Computed values

Cu (Fm-3m), substitutional Ni (Cu site) at the 1/2⟨110⟩ dislocation of 60° character, Burgers vector b = 1/2⟨110⟩, ξ = ⟨110⟩, glide on (111), linear defect density of 1 per 7.6 Å / RPBE on PBEsol geometries (remark: the same calculation in r2SCAN missed its lab check) / binding energy to the dislocation (positive = attractive) 0.04 eV
gaseous MnEt(CO)5⁺, doublet, cation of: pentacarbonyl(ethyl)manganese / ωB97X-D3(BJ) / min. Mn-C distance (centre to ligand) 1.878 Å / longest Mn–C distance from the central atom to a ligand 2.158 Å / θ_min(C–Mn–C) 74 ° / widest C–Mn–C angle 179 °
Si4O5N2/Si(001), Si atom (bonded to 1 O at 1.62 Å, 2 N at 1.70 to 1.77 Å and 1 S at 2.12 Å; bonded to the added S; 3.6 Å into the amorphous Si4O5N2 from the interface) at an N dangling bond (backed by two Si) with S in place of the N (charge 0; 4.0 Å into the amorphous Si4O5N2 from the interface) in a stack / HSE06 ΔSCF (remark: atoms' shifts narrowly missed their lab check; one small model of the interface; the frozen core made Si's shifts 12% too large in test molecules) / Si 2p core-level shift relative to the same atom in the defect-free structure 0.05 eV
the gas-phase ion-pair formation e⁻ + GeMe3(NCO) → GeMe3⁺ + NCO⁻ + e⁻ / CCSD(T)//ωB97X-D3(BJ) (remark: not checked against measurements) / thermodynamic threshold (T = 0 K) 7.37 eV
TiSi (Pnma), freestanding 2.93-nm-thick (100)-oriented thin film, 36 atomic planes, Ti termination top and bottom, bulk-truncated d12(Ti–Si) = 0.86 Å, 300 K, I ∥ [010] / DFT (r2SCAN) (remark: not checked against measurements) / G_ball/W 7.71 G₀/nm / ballistic Landauer conductance per cross-sectional area G/A 0.204 ×10¹⁵ S/m² / ratio of ballistic conductance per cross-sectional area to that of the bulk 0.811 / bulk-normalized conductivity (CRTA, same τ as bulk) 0.544
NiAl (Pm-3m), randomly distributed S_Al substitutional defects, concentration 12% on the aluminum sublattice, 6.1 per 100 sites overall / DFT-PBEsol (remark: many defects may have changed form on relaxing; not fully relaxed) / typical S–S nearest-neighbor distance 3.40 Å / typical shortest S–Al distance for each S atom 2.61 Å / typical shortest S–Ni distance for each S atom 2.21 Å / typical Al–Al nearest-neighbor distance 2.81 Å / typical shortest Al–Ni distance for each Al atom 2.44 Å / typical Ni–Ni nearest-neighbor distance 2.79 Å
amorphous SiO2 capped with amorphous Al2O3, O atom (bonded to 3 Al at 1.76 to 1.81 Å; 3.2 Å from the defect's centre; 0.3 Å into the amorphous Al2O3 from the interface) at interstitial H (charge +1; 1.5 Å into the amorphous SiO2 from the interface) in a stack / HSE06 ΔSCF (remark: atoms' shifts narrowly missed their lab check; one small model of the interface; includes a wider rearrangement of the stack; not converged with the cell's size) / O 1s chemical shift from the average binding energy in the bulk-like region of the amorphous Al2O3 in the absence of the defect 1.14 eV
gas-phase loss of neutral bis(trimethylsilyl)amido from SnF(hmds) on electron-impact ionization, giving SnF⁺ and 2 e⁻, hmds: bis(trimethylsilyl)amido / r2SCAN-D4//ωB97X-D3(BJ) (remark: not checked against measurements) / thermodynamic threshold (T = 0 K) 10.74 eV